Q: What does r²SCAN ΔSCF on r²SCAN+rVV10 geometries give for a surface Mg atom (bonded to 4 O, and to F of the adsorbate; 0.1 Å below the adsorbate-free surface's top heavy atom) beside reacted hexafluorobutadiene (split into C4F5 (on Mg and O) and F (on Mg)) on bare MgO(100) (coverage 0.71 per nm²) (remark: its lab check passed, but had no case like this; other products may be lower)?
A: The ΔBE(Mg 2p3/2) vs. the substrate peak is 1.19 eV, the ΔBE_initial(Mg 2p3/2) vs. substrate peak is 0.91 eV and the final-state component of the Mg 2p3/2 CLS (referenced to the substrate line) is 0.28 eV.